Calculated properties

BiSbTe3, two-dimensional structure, uniaxially strained by +2% along a shortest lattice vector by HSEsol => electron affinity 4.47 eV